Sc3In3Ga2N8 in P2/m; GGA-PBEsol; static relative permittivity: 71.6
monoclinic LuSeO3F in P2_1/m, No. 11; GGA-PBEsol (remark: without LO-TO splitting); highest Γ-point phonon frequency: 840 1/cm
monoclinic Ir3Si2 in C2/m, No. 12; vdW-DF3-opt2; electronic DOS in a window of about ±0.4 eV centered on the Fermi energy: 0.227 states/eV per atom
CoNi2Ga3 in P4/mmm, at 6 GPa; HSE; average volume per atom: 11.5 Å³ per atom